formula  symmetry  case  theory  remark  result  measured
HfMoN2  P-6  -  DFT-PBEsol  -  V/N 11.4 A^3/atom  -
NaCl  -  S atom occupying a Cl lattice site, 1 of 16 replaced  PBE+D3  -  net spin magnetisation per cell 1 Bohr magnetons; maximum local spin moment 0.810 Bohr magnetons  -
Ge2Sb2Se5  P-3m1  2D sheet, 2 ML  DFT-r2SCAN  -  calculated band-gap energy 0.44 eV  -
TiSnS3Te  P3m1  P substituting for S (site 3 of 3), under -0.5% of biaxial strain in the (0001) plane (on the ordered crystal's own axes), 8.33% P  rev-vdW-DF2  -  mean density of states in a window of roughly ±0.4 eV centred on EF 0.303 states/eV per atom  -
CaGa2  P6_3/mmc  (11-20) surface, 6.8 Å thick layer  DFT-PBE  -  mean distance to the closest neighbouring atom 2.835 Å; z_max − z_min of the slab's atomic positions 4.801 Å; minimum atomic pair distance r_min 2.641 Å  -
HfPtSi2  Pmn2_1  -  DFT (LDA)  -  calculated band-gap energy 0.00 eV  -
LuNbO4  I4_1/amd  (110) surface, 10.1 Å thick layer  DFT-PBE  -  ionization potential (IP) 7.23 eV  -
Cd2SSe  P3m1  neutral Se vacancy (site 1 of 2), 32-atom supercell  revPBE  doubtful  calculated widest DOS gap near the Fermi level EF 1.386 eV  -
YRu2P2  I4/mmm  -  r2SCAN+SOC  -  mean density of states in a window of roughly ±0.2 eV centred on EF 0.342 states/eV per atom  -
Zr2TiSi3O12  P2  -  DFT (LDA)  -  electron effective mass m* 1.90 m₀  -
HfO2  P4_2/nmc  (100) surface, 3.6 Å thick layer  PBE0@PBE  -  calculated Eg^dir 6.343 eV  bulk HfO2 (phase not stated): smallest direct gap = 5.9 eV
CaZn2As2  P-3m1  (11-20) surface, 6.3 Å film  PBE+D3  -  calculated Eg^dir 0.602 eV  -
AgSb2AlTe5  P3m1  Ge atom occupying an Al lattice site, 1 of 4 replaced  r2SCAN+rVV10  -  a 4.197 Å; cell parameter along the c axis 17.13 Å; average distance from the dopant site to its 6 nearest neighbors 2.955 Å; volumetric strain based on volume per atom 0.584 %  -
ZrSn3Se7S  Cm  -  DFT-HSE06  doubtful: it includes the strain energy of another functional's geometry  excess enthalpy over a mechanical mixture of P-3m1 ZrSn3Se8 and P-3m1 ZrSn3S8 -3.868 meV/atom  -
HfTiN2  P4/mmm  (110) surface, 8.7 Å thick layer  DFT-PBE  -  surface energy γ 1.41 J/m²  -
γ-GaSe  -  2D sheet, 3 ML  DFT-r2SCAN  -  ionization potential (IP) 5.62 eV  GaSe (phase not stated): ionisation energy = 5.4 eV